Task: estimate the r2SCAN on r2SCAN+rVV10 geometries result for an O atom (in ClMoO2; bonded to Mo; accepting 2 H bonds from N; one of 2 alike) of the adsorbed product of the step N-H* + MoO2Cl2 → N-MoO2Cl* + HCl on TiN(111), with a full layer of NH in the places of the next N (coverage 1.08 per nm²) (remark: an idealized termination; the product may have lower forms).
Answer: Bader charge on O in the ground state -0.88 e, Bader charge on O in the core-hole state, including the charge of the hole -0.63 e and screening electrons gained by the adsorbate with the core hole (Bader count, which overstates charge transfer) 0.84

Task: estimate the r2SCAN+rVV10 result for Lu+Ta co-substituted HfO2 with the tetragonal P42/nmc structure (cation-site fractions: 6.25% Lu, 6.25% Ta) (stress-free, one quasi-random Hf28Lu2Ta2O64 cell) (remark: not checked against measurements; the tetragonal cell is distorted, and is tetragonal only on average).
Answer: shortest axis of the pseudocubic unit cell 5.060 angstrom, intermediate pseudocubic lattice parameter 5.065 angstrom and largest pseudocubic lattice parameter 5.183 angstrom

Q: What does r2SCAN on r2SCAN+rVV10 geometries give for the reaction Si-O + H2O → Si-OH + H-O of one molecule with one Si-O bond in amorphous SiO2 (at one 1.63 Å bond picked as typical, with the attacked Si bonded to 4 O, and the leaving O to 2 Si at an angle of 142° to the bond) (remark: not checked against measurements; a learned potential made the glass)?
A: The ΔE(free molecule + empty glass → pre-reaction complex) is -0.28 eV.

Q: What does PBE0-D3(BJ)/SMD//B3LYP-D4 give for the aqueous GeH(GeH3)F-H + HF2⁻ reaction (Ge–H scission in a cluster model of Ge) (3 further explicit waters, etchant at 1 mol/L, direct path with no adduct) (remark: this method missed its lab check; the change with temperature is unreliable; ωB97M-V's barriers for Ge and SiGe are far above those from measured etch rates)?
A: The base-10 logarithm of the per-bond Eyring rate in s⁻¹ at 80 °C and an etchant concentration of 1 mol L⁻¹ is -6.9.

Task: estimate the DFT-LDA result for polar orthorhombic (Pca21) ZrO2 with Y on 12.5% of the cation sites and compensating vacancies on 3.12% of the O sites, with the dopants filling adjacent cation planes in turn, normal to the polar phase's b axis (stress-free, Zr28Y4O62 cell, uniform polarization reversal through the tetragonal structure) (remark: the polar phase is strongly distorted; includes an atom's hop to another site).
Answer: switched charge density along c divided by two (P_s) 31.4 μC/cm²

Task: estimate the r2SCAN + T-matrix and Boltzmann transport result for the sodium interstitial in cubic boron arsenide (charge +1, no free-carrier scattering, 1e20 defects/cm³) (remark: this method missed its lab check on dopants that give free carriers).
Answer: thermal conductivity (lattice part, 200 K) 250 W/(m K), thermal conductivity (lattice part, 400 K) 142 W/(m K) and thermal conductivity (lattice part, 600 K) 109 W/(m K)

Q: What does ωB97M-V/C-PCM//B3LYP-D4 give for HBr-mediated Mo–O bond scission in the MoO3 model cluster MoO2(OH)-OMoO2OH in water (3 further explicit waters, etchant at 1 mol/L, its parts already together, a path on which the metal first binds the new group) (remark: this method missed its lab check; the vibrations don't confirm a saddle; includes the metal's uptake of water; the metal may hold too few waters; forms with a further bridge, which can be much lower, were left out)?
A: The Gibbs free energy change ΔG on going from the separated reactants to the second TS (Mo–O scission) at 25 °C is 41.0 kJ/mol.

Q: What does HSE06 (relaxed in HSE06) give for N on O's site in amorphous In2O3 (at an O site originally bonded to In at 2.12 Å, In at 2.13 Å, In at 2.26 Å, In at 2.36 Å) (remark: a learned potential made the glass; not checked against measurements, and a related check on crystals missed; one site in one model)?
A: The (-/+) thermodynamic transition level above the valence band edge is 1.45 eV.

Q: What does rev-vdW-DF2//r2SCAN+rVV10 give for bis(ethylcyclopentadienyl)ruthenium adsorbed on a full inhibitor layer of aniline (bound by aniline → C6H6N* + ½ H2; 5.4 per nm²) on bare Cu(111) (1.48 nm² cell) (remark: not checked against measurements)?
A: The non-dissociative adsorption energy (negative if bound) is -0.42 eV.

Task: estimate the HSE06 on r2SCAN geometries result for an O atom (neighbours Zn at 1.91 Å (which has 4 O), Zn at 2.01 Å (5 O), In at 2.18 Å (5 O), In at 2.32 Å (6 O); 1.87 Å from the defect) at an O vacancy holding one H (charge +1; as H on metal; the missing O was bonded to 1 In, 1 Ga and 1 Zn; nearest metals In at 1.9 Å, Ga at 2.3 Å, Zn at 2.4 Å, In at 2.8 Å and In at 3.4 Å) in amorphous InGaZnO4 (remark: such values missed their lab check; a learned potential made the glass).
Answer: ¹⁷O quadrupole coupling C_Q (eQV_zz/h) 2.37 MHz and EFG tensor asymmetry 0.47

Task: estimate the scalar-relativistic PBE0 result for an isolated system of one neutral hydrogen atom and one neutral tungsten atom (lowest electronic state found, relative to the separate atoms) (remark: not checked against measurements; lacks spin-orbit coupling, which matters here).
Answer: E_int at R = 1 Å 7.955 eV, E_int at R = 1.1 Å 3.722 eV, E_int at R = 1.2 Å 0.986 eV, E_int at R = 1.3 Å -0.757 eV and E_int at R = 1.4 Å -1.829 eV

Task: estimate the r2SCAN+rVV10//rev-vdW-DF2 result for the surface reaction CH3C_ads → CH3_ads + C_ads at the Al/Co-terminated (110) surface of CoAl (remark: the same calculation in rev-vdW-DF2 missed its lab check; the slab's lower magnetic state isn't used).
Answer: transition-state energy relative to the adsorbed reactant 1.61 eV

Q: What does rev-vdW-DF2 give for a single Ga dopant replacing a host atom 3.0 Å under the Mo(100) surface?
A: The Ga height above the topmost atoms of the clean surface is -3.07 angstrom, the Ga offset from the lattice site is 0.04 angstrom, the nearest-neighbor Ga–Mo distance is 2.72 angstrom, the Ga Bader charge is -0.11 e and the Δr_max (host atoms) is 0.18 angstrom.

Q: What does HSE06 hybrid DFT give for a defect pair of an oxygen-for-carbon substitution and a carbon vacancy in 3C-silicon carbide (in its lowest form at each charge) (remark: not checked against measurements)?
A: The formation energy relative to the unstrained crystal at -1.5% hydrostatic volume strain, defect charge 0 is -45 meV, the formation energy relative to the unstrained crystal at +1.5% hydrostatic volume strain, defect charge 0 is 32 meV, the change in defect formation energy at -2% biaxial strain in the (001) plane, most favorable orientation, charge state 0 is -220 meV, the change in defect formation energy at +2% biaxial strain in the (001) plane, most favorable orientation, charge state 0 is -123 meV, the formation energy at -1% strain under [110] uniaxial stress relative to the unstrained crystal, charge state 0, energetically most favourable orientation is -193 meV and the formation energy at +1% strain under [110] uniaxial stress relative to the unstrained crystal, charge state 0, energetically most favourable orientation is -111 meV.

Q: What does rev-vdW-DF2 give for solid Mg2(dmamp)2(acac)2 (molecular crystal, space group P-1, 1 formula unit per primitive cell)?
A: The average Mg-O bond distance is 2.002 angstrom, the average Mg-N bond distance is 2.269 angstrom, the mean bridged Mg-Mg distance is 3.025 Å, the shortest intermolecular H···H distance is 2.14 angstrom, the shortest non-bonded O...H distance between molecules is 2.53 angstrom and the shortest intermolecular C···C distance is 3.37 angstrom.

Q: What does RPBE + defect scattering theory give for Al on Ir's site in Ir [Fm-3m] (remark: spin-orbit coupling would change it)?
A: The residual resistivity per atomic percent in the dilute limit is 3.83 μΩ cm per at.%.